Simulation summary

crystal  space group  theory  incompressibility [GPa]
NaLi2Sn  Fm-3m, cubic  r²SCAN  27
YHfTaB6  P6mm, hexagonal  r²SCAN  239
ScMgZr2Tc8  P3m1, trigonal  r²SCAN  210
Zr2CN  Fd-3m, cubic  r²SCAN  248
ZnInPS  R3m, rhombohedral  r²SCAN+rVV10  72
Sc4Ru3Al  Im-3m, cubic  r²SCAN  134
ScIn17N18  R3m, rhombohedral  r²SCAN+rVV10  144
ScZr2N3  P-3m1, trigonal  r²SCAN  246
KNbSe2  P6_3/mmc, hexagonal  r²SCAN+rVV10  67
BaLa2WO7  P2_1/c, monoclinic  r²SCAN+rVV10  113
Ti3Ni2Ga  Fd-3m, cubic  r²SCAN  158
Ca2NiSbO6  P-1, triclinic  r²SCAN+U  150